cubic Cu3Bi [#225] by PW91 -> near-Fermi-level density of states (DOS, window half-width ≈ 0.2 eV) 0.339 states/eV per atom, mean Fermi speed 7.888 10⁵ m/s
cubic BePr3PSe4 [#215], at 1 gigapascals by PBEsol -> volume 26.0 Å³ per atom
orthorhombic GeF2 [#62] by GLLB-SC -> hole effective mass (harmonic mean over directions) 3.120 m_0
dyscrasite (Ag3Sb) [#25], +1% isotropic strain within the (100) plane by PW91 -> near-Fermi-level density of states (DOS, window half-width ≈ 0.2 eV) 0.308 states/eV per atom
ScGaN2 [P3m1] by LDA -> volume 12.4 Å³ per atom
monoclinic Ti4GeSi7 [#5], ε_[001] = +2%, uniaxial by PET-OMat-S (machine-learned potential) -> strain energy per atom 4.615 meV/atom, uniaxial tensile stress (negative in compression) 4.999 GPa
hexagonal ScInO3 [#194], +1.5% isotropic strain within the (10-10) plane by PBEsol -> lattice parameter c 12.72 angstrom, volumetric mass density 5.319 g/cm3, mean nearest-neighbour distance 2.087 angstrom, shortest In nearest-neighbour distance 2.214 angstrom, longest In bond length in the first coordination shell 2.255 angstrom, strain perpendicular to the (10-10) plane -1.483 %
K3BaSe2I [P4/mmm] by PBEsol -> m_e* 0.33 m_0